Simulation summary

Formula & Case & Method & Remark & Electrostatic potential difference Δφ at reaction coordinate s = 0.39 Å, vacuum above minus below [V] & Electrostatic potential difference Δφ at reaction coordinate s = 0.73 Å, vacuum above minus below [V] & Electrostatic potential difference Δφ at reaction coordinate s = 1.08 Å, vacuum above minus below [V] & Electrostatic potential difference Δφ at reaction coordinate s = 1.44 Å, vacuum above minus below [V] & Electrostatic potential difference Δφ at reaction coordinate s = 1.8 Å, vacuum above minus below [V] & Electrostatic potential difference Δφ at reaction coordinate s = 2.21 Å, vacuum above minus below [V] \\
\hline
α-In$_{2}$Se$_{3}$-type Ga$_{2}$Se$_{2}$Te monolayer ordered Se-Ga-Se-Ga-Te upward & uniform switching at fixed lattice from fourfold-below, sixfold-above, s = path length summed over all atoms, polar form having its fourfold metal below & r2SCAN+rVV10 & not checked against measurements & -0.75 & -0.61 & -0.40 & -0.19 & 0.00 & 0.19 \\